Calculated properties

Q: What does ωB97M-V//ωB97X-D3(BJ) give for the gas-phase electron–WCl4 collision process yielding the WCl3⁺ fragment ion, a neutral Cl atom and 2 free electrons (remark: not checked against measurements; a ground state's spin is unsure)?
A: The thermodynamic threshold energy at 0 K is 12.11 eV.

Task: estimate the PBE0-D3(BJ)//ωB97X-D3(BJ) result for the gas-phase dissociative ionization e⁻ + InMe(OEt) → In(OEt)⁺ + CH3 + 2 e⁻ (remark: not checked against measurements).
Answer: thermodynamic threshold energy at 0 K 8.74 eV

Task: estimate the B2GP-PLYP-D3(BJ)//ωB97X-D3(BJ) result for the gas-phase dissociative ionization e⁻ + BCl3(NCMe) → BCl3 + MeCN⁺ + 2 e⁻ (NCMe: acetonitrile) (remark: not checked against measurements).
Answer: thermodynamic threshold energy at 0 K 12.40 eV

Q: What does ωB97M-V//ωB97X-D3(BJ) give for the gas-phase dissociative electron attachment e⁻ + c-C4F8O → C4F7O⁻ (SMILES F[C]1OC(F)(F)C(F)(F)C1(F)F) + F (parent molecule: octafluorotetrahydrofuran) (remark: not checked against measurements)?
A: The thermodynamic threshold energy at 0 K is 2.88 eV.

Task: estimate the B2GP-PLYP-D3(BJ)//ωB97X-D3(BJ) result for the gas-phase ion-pair formation e⁻ + MoCl2(NCMe)2 → MoCl2(NCMe)⁻ + MeCN⁺ + e⁻ (NCMe: acetonitrile) (remark: not checked against measurements; a ground state's spin is unsure).
Answer: thermodynamic threshold energy at 0 K 11.08 eV

Task: estimate the B2GP-PLYP-D3(BJ)//ωB97X-D3(BJ) result for the reaction SeOBr(g) + e⁻ → SeO(g) + Br⁻(g) (remark: not checked against measurements).
Answer: thermodynamic threshold energy at 0 K -1.55 eV

Q: What does ωB97M-V//ωB97X-D3(BJ) give for the gas-phase dissociative electron attachment e⁻ + disilazane → SiH3NH + SiH3⁻ (remark: not checked against measurements)?
A: The thermodynamic threshold energy at 0 K is 3.21 eV.

Task: estimate the B2GP-PLYP-D3(BJ)//ωB97X-D3(BJ) result for dissociative ionization of gaseous Mo(CO)5(N2) to Mo(CO)5⁺ + N2 + 2e⁻ by electron impact (remark: not checked against measurements).
Answer: thermodynamic threshold energy at 0 K 9.35 eV

Q: What does ωB97M-V//ωB97X-D3(BJ) give for the gas-phase dissociative ionization e⁻ + InMe(nPr) → In(nPr)⁺ + CH3 + 2 e⁻ (remark: not checked against measurements)?
A: The thermodynamic threshold energy at 0 K is 8.07 eV.

Task: estimate the r2SCAN-D4//ωB97X-D3(BJ) result for the gas-phase dissociative electron attachment e⁻ + PbOF2 → PbF2⁻ + O (remark: not checked against measurements).
Answer: thermodynamic threshold energy at 0 K -0.61 eV

Q: What does ωB97M-V//ωB97X-D3(BJ) give for dissociative electron attachment to gas-phase NbO2 yielding NbO⁻ + O (remark: not checked against measurements)?
A: The thermodynamic threshold energy at 0 K is 5.21 eV.

Q: What does PBE0-D3(BJ)//ωB97X-D3(BJ) give for the dipolar dissociation (DD) channel e⁻ + Ni(O)H → O⁻ + [NiH]⁺ + e⁻ (gas phase) (remark: not checked against measurements; a ground state's spin is unsure)?
A: The thermodynamic threshold energy at 0 K is 10.12 eV.